Calculated properties

Within r2SCAN, a free-standing 0.77 nm diameter [001] nanowire of WSi2 in I4/mmm (27 atoms per repeat, as W9Si18, in a competing nonmagnetic state) (remark: not relaxed again in its lowest spin state; the magnetic state may be spurious) is found to have a relative energy per cell of 27 atoms (reference spin state: largest moment 0.03 μB, sum of moments 0.3 μB) of 0.003 eV.

Within rev-vdW-DF2 on r2SCAN+rVV10 geometries, the reaction Si-N + H2O → Si-OH + H-N of one molecule with one Si-N bond in a-Si2N2O (at one 1.88 Å bond picked for a low transition state, with the attacked Si bonded to 4 N, and the leaving N to 3 Si at angles of 89° and 156° to the bond) (remark: the same calculation in r2SCAN+rVV10 missed its lab check on reaction energies; a learned potential made the glass) is found to have a reaction energy relative to the gas-phase molecule and the pristine glass (negative = exothermic) of -0.99 eV.

Within PBEsol, a random distribution of interstitial nitrogen in cubic iridium in Fm-3m, #225 (5.8 per 100 lattice sites) is found to have a Fermi-level DOS per atom of 0.92 states/(eV atom).

the reaction CH2CHC(O)CHCCHC* → CHCHC(O)CHCCHC* + H* on Ni(111) was studied in rev-vdW-DF2, where its stretched C-H bond length in the TS geometry (bond breaking) equals 1.76 Å, its ν_imag of the transition state (magnitude, slab frozen) equals 851 cm^-1, its net Bader charge of the adsorbate at the transition state equals -1.44 e and its E_ZPE(TS) − E_ZPE(IS) equals -0.16 eV.

the reaction C2* → 2 C* on Ni/Si-terminated NiSi(010) (axes b < a < c) was studied in r2SCAN+rVV10//rev-vdW-DF2 (remark: not checked against measurements; the surface itself rearranges), where its reaction energy with each species adsorbed separately equals -0.14 eV.

O at an interstitial site in amorphous Ga-Zn oxide (Ga:Zn = 1:5 at. ratio) (at a site where it rests at charge 0 as a peroxide ion, with O bonded to Zn at 2.01 Å, Zn at 2.05 Å, Zn at 2.08 Å, and O bonded to Zn at 2.00 Å, Zn at 2.14 Å, Fermi level at the conduction band minimum, against ½O2) was studied in HSE06 (relaxed in HSE06) (remark: a learned potential made the glass; not checked against measurements, and a related check on crystals missed; one site in one model; a lower form of another sort isn't counted), where its formation energy in charge state -1 equals 0.16 eV.

A surface O atom (bonded to H and Si, and to Ti of the adsorbate; donating an H bond to O; level with the adsorbate-free surface's top heavy atom) beside intact adsorbed TiBr4 on α-cristobalite SiO2(101) slab with single (Q3) silanols at a coverage of 4.9 nm⁻² (coverage 0.61 per nm²) was studied in PBEsol ΔSCF on r2SCAN+rVV10 geometries (remark: its lab check passed, but had no case like this), where its O 1s core-level binding energy (CLBE, from the surface's pre-adsorption vacuum level, aligned to one measured peak) equals 538.81 eV and its O 1s binding energy shift relative to the substrate peak equals 0.86 eV.

SiPh(OMe)3 adsorbed on bare TiN(100) (coverage 0.56 per nm², intact) was studied in r2SCAN+rVV10 (remark: this method missed its lab check), where its Ead (negative values indicate attraction to the surface) equals -2.06 eV.

An As atom (bonded to 4 Ga at 2.45 to 2.46 Å; 9.2 Å into the GaAs from the interface) in a stack of Al0.25Ga0.75As grown pseudomorphically on GaAs(001) was studied in r2SCAN ΔSCF on HSE06 geometries (remark: atoms' shifts narrowly missed their lab check; one small model of the interface; the alloy is an ordered stand-in), where its core-level shift (CLS) of As 3d from its mean binding energy at interior sites of the GaAs equals 0.00 eV.

Within CCSD(T)//ωB97X-D3(BJ), gaseous SiMe2(NEt2) (name: (diethylamido)dimethylsilicon) (remark: not checked against measurements) is found to have a vertical ionization energy of 6.26 eV, an adiabatic ionization energy of 5.32 eV, a vertical EA of 0.23 eV, an adiabatic electron affinity EA_ad of 0.92 eV and a vertical detachment energy (VDE) of the anion of 1.66 eV.

Within RPBE//r2SCAN+rVV10, the etch step (*Si)GeHCl2 → *SiCl + GeHCl(g) (GeHCl leaving) on Si(111) covered by 1 ML H (one per top Si atom) (1.15 nm² cell) (remark: not checked against measurements) is found to have a surface reaction energy before product desorption of 0.81 eV.

hydrogen adatom on bare amorphous Al2O3 (coverage 0.90 per nm²) was studied in RPBE-D3//r2SCAN+rVV10 (remark: not checked against measurements; a self-trapped state could be lower; the gap nearly closes, so it's sensitive to the cell and method; one small patch, and a learned potential made the glass), where its Ead (negative values indicate attraction to the surface) equals -0.87 eV and its adsorption energy E_ads, with ½ E(H2) as the adsorbate reference equals 1.42 eV.

F on O's site in amorphous In2O3 (at an O site originally bonded to In at 2.09 Å, In at 2.14 Å, In at 2.17 Å) was studied in r2SCAN (remark: a learned potential made the glass; not checked against measurements; one site in one model), where its O vacancy filling energy relative to ½F2 (q = +2 empty, q = +1 filled, EF at the CBM, negative if exothermic) equals -3.27 eV.

Within r2SCAN on r2SCAN+rVV10 geometries, intact adsorbed InCl3 on pristine NiAl(110) (coverage 1.08 per nm²) is found to have a work function after adsorption of 5.71 eV.

Within PBEsol ΔSCF on r2SCAN+rVV10 geometries, a Cl atom (in Cl3Hf; bonded to Hf, and to Zn of the surface; one of 2 alike) of the adsorbed product of the step HfCl4 → HfCl3* + Cl* on bare (10-10) facet of hexagonal wurtzite ZnO (coverage 0.75 per nm²) (remark: its lab check passed, but had no case like this; the product may have lower forms) is found to have a Cl 2p3/2 core-level binding energy (CLBE, from the surface's pre-adsorption vacuum level, aligned to one measured peak) of 204.50 eV.

The ligand transfer F* + Hhfac → hfac* + HF, which hands hfac to a top La atom (originally bonded to 9 F) on LaF3 (0001) (1.33 nm² cell) was studied in RPBE//r2SCAN+rVV10 (remark: not checked against measurements), where its pre-reaction adsorption energy, negative for a bound state equals 0.42 eV, its overall reaction energy, separated reactants to separated products equals 0.59 eV and its ΔE_rxn (separated reactants → adsorbed products, before desorption) equals 1.06 eV.

gaseous Ge(NMe2)2⁻ (doublet, anion of: bis(dimethylamido)germanium) was studied in ωB97X-D3(BJ), where its Ge partial atomic charge (Hirshfeld) equals -0.20 e, its net charge on each dimethylamido ligand from Hirshfeld population analysis equals -0.40 e, its Hirshfeld spin population ρ_spin(Ge) equals 0.76 and its spin population per NMe2 group (Hirshfeld) equals 0.12.

Al(C2H5)3 adsorbed on Al-terminated γ-TiAl(110) was studied in r2SCAN+rVV10//rev-vdW-DF2 (remark: the same calculation in rev-vdW-DF2 missed its lab check on binding energies; some starts fell apart, so it may be short-lived; the slab's lower magnetic state isn't used), where its ΔG of adsorption at 200 °C and a pressure of 10 Pa, harmonic adsorbate model equals 0.13 eV, its ΔG of adsorption at 300 °C and a pressure of 10 Pa, harmonic adsorbate model equals 0.43 eV and its ΔG of adsorption at 400 °C and a pressure of 10 Pa, harmonic adsorbate model equals 0.73 eV.

the reaction Rh(C2H4)2(Cp)* → Rh(C2H4)2* + (Cp)* on Rh(111) was studied in optB88-vdW//rev-vdW-DF2 (remark: this method puts whole depositions too far uphill), where its reaction energy with each species adsorbed separately equals -1.87 eV.

an La atom inserted into amorphous LaAlO3 (mean over cells' lowest sites) was studied in r2SCAN (remark: not checked against measurements; a learned potential made the glass; charge or spin leaves the guest in some cells), where its triple donor level (3+/2+) above Ev equals 3.24 eV.

Within ωB97M-V//ωB97X-D3(BJ), the gas-phase dissociation Mo(NtBu)Br⁺ → Mo(NtBu)⁺ + Br (remark: not checked against measurements) is found to have an energy change on dissociation at 0 K of 3.04 eV.

Within transition-state theory on optB88-vdW//r2SCAN+rVV10, the reaction O-H* + hexyne → O-(hexyne·H)* (hexyne = 3-hexyne) on amorphous Ta2O5 with 4.7 OH per nm² (1.27 nm² cell, gas at 10 Pa) (remark: r2SCAN+rVV10 missed its lab check on sticking probabilities; a lower path may exist; one patch of a glass that a learned potential made; the saddle may be that of another motion; the slab has a lower form) is found to have an Arrhenius activation energy referenced to the adsorbed state at 250 °C of 1.35 eV, a log10 of the surface reaction rate constant relative to the adsorbed state, k in s⁻¹, T = 250 °C of -1.6, a log10(k_−1/s⁻¹) for the reverse step at 250 °C of -6.4 and a log10 of the reaction probability per surface collision at 250 °C of -9.2.

a parallel bilayer of HfS2 on H-MoTe2 in AbA BcA stacking (sites lettered from the bottom, anions in capitals, strained to a common lattice) was studied in rev-vdW-DF2 with spin-orbit coupling (remark: not checked against measurements; rough, as the gap is nearly or fully closed; a negative gap means that bands overlap), where its calculated band gap equals -0.1 eV.

polar orthorhombic (Pca21) Hf0.5Zr0.5O2 with Sn on 6.25% of the cation sites (stress-free, one quasi-random Hf15Zr15Sn2O64 cell, uniform polarization reversal with the polar and spacer layers swapping roles) was studied in HSE06 on r2SCAN+rVV10 geometries (remark: another path to the same state is lower), where its calculated band gap (at the transition state) equals 5.9 eV.